DFT results

PBEsol ΔSCF on r2SCAN+rVV10 geometries gives a surface Y atom (bonded to 5 O, and to O of the adsorbate; 1.4 Å below the adsorbate-free surface's top heavy atom; one of 3 alike) beside reacted HCOOH (split into CHO2 (on Y) and H (on O)) on Y2O3(111) (bixbyite, fluorinated, bridging F at 3.1 nm⁻²) (coverage 0.52 per nm²) (remark: its lab check passed, but had no case like this; its calibration, in a metal, may not carry over; other products may be lower; less sure for a transition metal in a compound) an Y 3d5/2 core-level binding energy (CLBE, from the surface's pre-adsorption vacuum level, aligned to one measured peak) of 161.37 eV.